1. CdAl₂ (space group I4/mmm): DFT (LDA) (remark: doubtful) N(E) within ~0.2 eV of E_F 0.376 states/eV per atom
2. ZrHf₃O₈ (space group Cmmm): SCAN (remark: doubtful: it includes the strain energy of another functional's geometry) E_form -3.83 eV per atom
3. CdMnSSe (space group P3m1), no spin: TPSS computed bandgap energy 0.00 eV
4. Ga₅P₃As₂ (space group I4̄m2): DFT-PBEsol m_h* (harmonic average over directions) 0.158 m₀